[vdW-DF2] CoIn2, film with its surfaces parallel to the (101) planes, ~8 Å thick, outermost Co replaced by Ir: density of states within about 0.2 eV of the Fermi level = 0.667 states/eV per atom, spin polarisation near the Fermi level = -5.13 %, largest spin moment on one atom = 0.343 μB
[HSE] Zr2TiVN4 in R3m, rhombohedral, (11-20) facet, 6.2 Å thin film: density of states within about 0.2 eV of the Fermi level = 0.330 states/eV per atom
[GGA-PBEsol] CoWP2 in P6_3/mmc, hexagonal (remark: doubtful): density of states within about 0.2 eV of the Fermi level = 0.424 states/eV per atom
[r²SCAN] CaSc2Zn9 in C2/m, monoclinic, (100) facet, 8.5 Å thin film: density of states within about 0.2 eV of the Fermi level = 0.625 states/eV per atom
[LDA+SOC] Ta3Au in P4/mmm, tetragonal, (110) facet, 9.5 Å thin film (remark: doubtful): density of states within about 0.2 eV of the Fermi level = 0.947 states/eV per atom
[HSE12s] NbMo3S8 in Cm, monoclinic, 2D form, 1-layer-thick film: density of states within about 0.2 eV of the Fermi level = 0.197 states/eV per atom
[r²SCAN] GdRuSi in P4/nmm, (100) surface, 8.3 Å film: density of states within about 0.2 eV of the Fermi level = 0.642 states/eV per atom, spin polarisation near the Fermi level = -15.70 %, largest spin moment on one atom = 6.918 μB
[r²SCAN] SrMgPt2Sn in I-4m2, tetragonal: density of states within about 0.2 eV of the Fermi level = 0.430 states/eV per atom